{"compound": "CaYRh2", "space_group": "P4/mmm", "method": "r2SCAN+rVV10", "bulk modulus B [GPa]": 93}
{"compound": "CuPdAsSe2", "space_group": "P2_1/c", "method": "r2SCAN", "bulk modulus B [GPa]": 45}